Simulation summary

- YNi3 (R-3m): r2SCAN meta-GGA volume scaling exponent of the magnetic moment 2.13, bulk modulus 144 GPa
- orthorhombic CoIrPtTa (Pmmm, no. 47): r2SCAN meta-GGA volume scaling exponent of the magnetic moment 1.88, bulk modulus 275 GPa
- La2CoMnO6 (P21/c): r²SCAN+U volume scaling exponent of the magnetic moment 0.22, bulk modulus 164 GPa
- tetragonal CoGa₄La₂Ru₃ (P4̄m2, no. 115): r2SCAN meta-GGA volume scaling exponent of the magnetic moment 6.58, bulk modulus 96.0 GPa
- orthorhombic CoMoTi₄ (Cmmm, no. 65): r2SCAN meta-GGA volume scaling exponent of the magnetic moment 1.63, bulk modulus 131 GPa
- Y3ZnGa (Cmcm): r2SCAN meta-GGA volume scaling exponent of the magnetic moment -0.37, bulk modulus 59.8 GPa
- monoclinic S₃V₂ (P2₁/c, no. 14): r2SCAN meta-GGA volume scaling exponent of the magnetic moment 0.92, bulk modulus 69.3 GPa
- rhombohedral CoFe₄ (R3̄m, no. 166): r2SCAN meta-GGA volume scaling exponent of the magnetic moment 0.44, bulk modulus 191 GPa
- tetragonal Fe₃GeRh₄ (P4/mmm, no. 123): r2SCAN meta-GGA volume scaling exponent of the magnetic moment 0.40, bulk modulus 218 GPa
- orthorhombic CrGeTi (Pnma, no. 62): r2SCAN meta-GGA volume scaling exponent of the magnetic moment 1.91, bulk modulus 114 GPa
- monoclinic Si₂Sr₂Zn (C2/m, no. 12): r2SCAN meta-GGA volume scaling exponent of the magnetic moment 0.87, bulk modulus 46.8 GPa
- tetragonal CrPtRhV (I4̄m2, no. 119): r2SCAN meta-GGA volume scaling exponent of the magnetic moment 1.77, bulk modulus 199 GPa
- trigonal BaO₆PdRu (P312, no. 149): r2SCAN meta-GGA volume scaling exponent of the magnetic moment 0.04, bulk modulus 87.6 GPa
- monoclinic Fe₂Ge₄Y₃ (C2/m, no. 12): r2SCAN meta-GGA volume scaling exponent of the magnetic moment 0.97, bulk modulus 89.1 GPa
- tetragonal Fe₈Zn (I4/mmm, no. 139): r2SCAN meta-GGA volume scaling exponent of the magnetic moment 0.56, bulk modulus 164 GPa
- monoclinic Ba₈Ca₃ (C2/m, no. 12): r2SCAN meta-GGA volume scaling exponent of the magnetic moment 0.52, bulk modulus 9.3 GPa
- tetragonal FeMg₂Rh₄Sn (P4/mmm, no. 123): r2SCAN meta-GGA volume scaling exponent of the magnetic moment 0.35, bulk modulus 169 GPa
- hexagonal NbSn₆V₆ (P6/mmm, no. 191): r2SCAN meta-GGA volume scaling exponent of the magnetic moment 4.39, bulk modulus 111 GPa
- tetragonal Ba₂Mn₂S₅ (P4/mmm, no. 123): r2SCAN meta-GGA volume scaling exponent of the magnetic moment 0.24, bulk modulus 51.0 GPa
- tetragonal Mn₃O₂Sb₂Sr₂ (I4/mmm, no. 139): r2SCAN meta-GGA volume scaling exponent of the magnetic moment 0.29, bulk modulus 59.6 GPa
- orthorhombic CoCuLaY (Amm2, no. 38): r2SCAN meta-GGA volume scaling exponent of the magnetic moment 1.58, bulk modulus 53.5 GPa
- Y2Co2SiC (Immm): r2SCAN meta-GGA volume scaling exponent of the magnetic moment 3.16, bulk modulus 121 GPa
- L12-ordered Fe₃Pt: r2SCAN meta-GGA volume scaling exponent of the magnetic moment 0.41, bulk modulus 190 GPa
- hexagonal CrIr₆V (P6̄m2, no. 187): r2SCAN meta-GGA volume scaling exponent of the magnetic moment 3.83, bulk modulus 326 GPa
- tetragonal Co₂InIr₂Ti₂Zn (P4̄m2, no. 115): r2SCAN meta-GGA volume scaling exponent of the magnetic moment 1.57, bulk modulus 191 GPa
- tetragonal Co₂InMnN (P4/mmm, no. 123): r2SCAN meta-GGA volume scaling exponent of the magnetic moment 0.61, bulk modulus 180 GPa
- hexagonal C₂GaSnV₄ (P6̄m2, no. 187): r2SCAN meta-GGA volume scaling exponent of the magnetic moment 26.4, bulk modulus 164 GPa
- PuNi3-type Fe₃Th: r2SCAN meta-GGA volume scaling exponent of the magnetic moment 0.90, bulk modulus 107 GPa
- tetragonal AlTi₆Zn (P4/mmm, no. 123): r2SCAN meta-GGA volume scaling exponent of the magnetic moment 4.59, bulk modulus 108 GPa
- tetragonal InLa₅Mg₄ (P4/mmm, no. 123): r2SCAN meta-GGA volume scaling exponent of the magnetic moment 4.89, bulk modulus 35.8 GPa
- tetragonal CrPt₆Zn (P4/mmm, no. 123): r2SCAN meta-GGA volume scaling exponent of the magnetic moment 1.04, bulk modulus 235 GPa
- orthorhombic La₄P₂Sn (Cmcm, no. 63): r²SCAN+rVV10 volume scaling exponent of the magnetic moment 0.72, bulk modulus 59.5 GPa